DFT results

Calculations on Na diffusing by the vacancy mechanism in Ti (titanium) (P6_3/mmc, hexagonal) (on the Ti sublattice, in a pair with one Ti vacancy) with r2SCAN meta-GGA (remark: a structure wasn't relaxed in its final electronic state) yield a Na magnetic moment at the saddle point of 0.02 μB, a relaxation volume at the saddle point of -0.8 Å³ and a shortest Na–Ti separation in the transition-state geometry of 2.86 Å.